Calculated properties

Sr2CuO2ClI (I4mm) by DFT-PBEsol -> DOS within ~0.4 eV of EF 0.165 states/eV per atom
IrNiSi4 (R-3m) by rev-vdW-DF2 -> DOS within ~0.4 eV of EF 0.256 states/eV per atom
rhombohedral Ca2Rh3Pt (R-3m), barium dopant on a calcium site, 1 in 8 by DFT-PBEsol -> DOS within ~0.4 eV of EF 0.868 states/eV per atom
Sc2AsO (R-3m), Ge substituting for As, 1 in 7 by DFT-PBEsol -> DOS within ~0.4 eV of EF 0.432 states/eV per atom
Heusler DyCu2In by SOGGA -> DOS within ~0.4 eV of EF 1.753 states/eV per atom, spin polarization near the Fermi level -78.36 %, largest single-site spin moment (m_max) 4.735 μB
Ta4CoSi (I422) by optB86b-vdW -> DOS within ~0.4 eV of EF 0.848 states/eV per atom
monoclinic CaMg6Cu6 (C2/m), manganese dopant on a copper site (site 2 of 2), 1 in 12 by DFT (r2SCAN) -> DOS within ~0.4 eV of EF 0.419 states/eV per atom, spin polarization near the Fermi level -6.45 %, M_tot per cell 3.701 μB, largest single-site spin moment (m_max) 4.014 μB
monoclinic NbPtS3Se (Pm), neutral platinum vacancy, 24-atom cell by GFN1-xTB (tight binding) (remark: doubtful: it relaxed to a cell whose proportions differ from the given one's by over 8%) -> DOS within ~0.4 eV of EF 0.682 states/eV per atom
monoclinic HfZr2Cr2N5 (C2/m), neutral nitrogen vacancy (next to 2 Cr, 1 Hf and 3 Zr), 30-atom cell by r²SCAN-L -> DOS within ~0.4 eV of EF 0.369 states/eV per atom, spin polarization near the Fermi level 9.43 %, M_tot per cell 15.37 μB, largest single-site spin moment (m_max) 2.785 μB
rhombohedral Ti3Nb2Al2C3 (R3m) by DFT (r2SCAN) -> DOS within ~0.4 eV of EF 0.331 states/eV per atom
CaFe2BiO6 (R3) by DFT-PBEsol -> DOS within ~0.4 eV of EF 0.475 states/eV per atom, spin polarization near the Fermi level -55.24 %, largest single-site spin moment (m_max) 2.687 μB
tetragonal RuAuZn2 (P4/mmm) by optB88-vdW -> DOS within ~0.4 eV of EF 0.414 states/eV per atom
A15 Mo3Ge, tungsten dopant on a molybdenum site, 4.17% W by HISS -> DOS within ~0.4 eV of EF 0.373 states/eV per atom
tetragonal La2Pt3GaSi4 (P-4m2), neutral silicon vacancy (site 1 of 3), 30-atom cell by BEEF-vdW -> DOS within ~0.4 eV of EF 0.402 states/eV per atom
hexagonal TiPtGa (P6_3/mmc), tantalum dopant on a titanium site, 1 in 12 by r²SCAN-L -> DOS within ~0.4 eV of EF 0.659 states/eV per atom
cubic Nb2WMo (F-43m), neutral niobium vacancy (next to 4 Nb and 4 W), 32-atom cell by DFT-PBEsol -> DOS within ~0.4 eV of EF 0.728 states/eV per atom